Simulation summary

- melt-quenched amorphous Hf–La–Ti–O (20.4 at.% Hf, 7.6 at.% La, 6.6 at.% Ti and 65.4 at.% O): r2SCAN+rVV10 (remark: a learned potential made the glass) dens. 7.661 g/cm3, Young modulus 119 GPa, mean number of nearest neighbours around a cation 6.38, mean bond length 2.178 Å, formation energy per atom (E_form) -3.69 eV atom⁻¹
- melt-quenched amorphous Ti–Nb–Ge–O (17.6 at.% Ti, 11.3 at.% Nb, 2.5 at.% Ge and 68.6 at.% O): r2SCAN+rVV10 (remark: a learned potential made the glass) dens. 4.242 g/cm3, Young modulus 105 GPa, mean number of nearest neighbours around a cation 5.60, mean bond length 1.946 Å, formation energy per atom (E_form) -3.00 eV atom⁻¹
- amorphous Al59Si30La11 oxide: r2SCAN+rVV10 (remark: a learned potential made the glass) dens. 3.390 g/cm3, Young modulus 105 GPa, mean number of nearest neighbours around a cation 4.65, mean bond length 1.888 Å, formation energy per atom (E_form) -3.21 eV atom⁻¹
- melt-quenched amorphous Al–Sr–Ca–O–N (31.5 at.% Al, 7.4 at.% Sr, 4.8 at.% Ca, 49.5 at.% O and 6.7 at.% N): r2SCAN+rVV10 (remark: a learned potential made the glass) dens. 3.326 g/cm3, Young modulus 112 GPa, mean number of nearest neighbours around a cation 4.80, mean bond length 2.082 Å, formation energy per atom (E_form) -3.01 eV atom⁻¹